HSE06 hybrid DFT gives iron incorporated on the aluminum sublattice in ordered Sc₀.₁₂₅Al₀.₈₇₅N (Cm) (ordered compound, not a random alloy, Wyckoff site 2a, 4 × N at d_avg = 1.91 Å) (remark: less sure for a partly filled d or f shell; a charge may not be stable; the host's gap may be too narrow; this method missed its lab check) a transition level below conduction band (-1/-2) of 0.05 eV.